{"formula": "trigonal indium silver cobalt antimonide (In3Ag2Co2Sb3)", "sg": "P3m1", "case": "-3.6% uniaxial strain along [1-100]", "xc": "PET-OMat-S (machine-learned potential)", "mean atomic volume [Å^3/atom]": 22}
{"formula": "monoclinic palladium platinum tin sulfide (PdPtSn2S6)", "sg": "Cm", "xc": "rev-vdW-DF2", "mean atomic volume [Å^3/atom]": 23}